First-principles data

We ran DFT (r2SCAN) on palladium gold silicide (Pd8AuSi2) (P1, #1) and found that its DOS(EF) (with SOC) is 0.40 per eV per atom.

We ran DFT (r2SCAN) on the Ta-Nb compound Ta7Nb2 (P-3m1, #164) and found that its DOS(EF) (with SOC) is 1.27 per eV per atom and its cohesion energy calculated with SO coupling is 7.26 eV/atom.

We ran DFT (r2SCAN) on sodium manganese hafnium sulfide (NaMnHfS3) (P21/m, #11) and found that its DOS(EF) (with SOC) is 0.18 per eV per atom and its cohesion energy calculated with SO coupling is 4.62 eV/atom.

We ran r²SCAN+rVV10 on Ba4AsI2Cl (P2/m) and found that its DOS(EF) (with SOC) is 0.46 per eV per atom.

When Hf6MoIn5 (Cmmm) is calculated with DFT (r2SCAN), the DOS(EF) (with SOC) is 0.61 per eV per atom.

When the Ta-Co compound TaCo3 (I4/mmm, #139) is calculated with DFT (r2SCAN), the DOS(EF) (with SOC) is 0.45 per eV per atom and the cohesion energy calculated with SO coupling is 5.40 eV/atom.

When the Ni-Pt-Zn compound NiPt15Zn4 (P4/mmm, #123) is calculated with DFT (r2SCAN), the DOS(EF) (with SOC) is 0.94 per eV per atom and the cohesion energy calculated with SO coupling is 4.67 eV/atom.

We ran DFT (r2SCAN) on cobalt palladium antimonide (CoPdSb2) (P-3m1, #164) and found that its DOS(EF) (with SOC) is 0.48 per eV per atom.

When the Ni-Au-In compound NiAuIn (Imma, #74) is calculated with DFT (r2SCAN), the DOS(EF) (with SOC) is 0.39 per eV per atom.

We ran DFT (r2SCAN) on the Pd-Ga-Sn compound Pd12Ga3Sn (P4/mmm, #123) and found that its DOS(EF) (with SOC) is 0.71 per eV per atom.

We ran DFT (r2SCAN) on calcium iron iridium silicide (CaFeIrSi2) (I-4m2, #119) and found that its DOS(EF) (with SOC) is 0.39 per eV per atom and its cohesion energy calculated with SO coupling is 5.15 eV/atom.

When the Y-Fe-Ir-Ga compound Y2FeIrGa4 (Amm2, #38) is calculated with DFT (r2SCAN), the DOS(EF) (with SOC) is 0.50 per eV per atom.

We ran DFT (r2SCAN) on CoAuSn4 (P4/mmm) and found that its DOS(EF) (with SOC) is 0.41 per eV per atom.

We ran DFT (r2SCAN) on the Zr-Pd-Pt-Al compound ZrPdPtAl (F-43m, #216) and found that its DOS(EF) (with SOC) is 0.57 per eV per atom.

We ran DFT (r2SCAN) on TiTa6Sn (Amm2) and found that its DOS(EF) (with SOC) is 1.03 per eV per atom.

We ran DFT (r2SCAN) on the Ca-La-Co-Sn compound CaLa2CoSn (P4/mmm, #123) and found that its DOS(EF) (with SOC) is 0.51 per eV per atom.